With HSE03, we obtain for YScSi2O7 (C2/m) (C2 configuration, 67% heteroatomic pairs) (remark: doubtful: it includes the strain energy of another functional's geometry) a configurational energy relative to the ordered C2 structure containing 100% unlike pairs of 0.473 meV per atom. With HSE, we obtain for ZrGe2SiO8 (C2) (C2 configuration, 50% heteroatomic pairs) (remark: doubtful: it includes the strain energy of another functional's geometry) a configurational energy relative to the ordered C2 structure containing 100% unlike pairs of -4.863 meV per atom.